According to GGA-PBEsol, NbTaLi2O6 (R-3) (remark: without LO-TO splitting) has a top optical phonon of 890 cm⁻¹.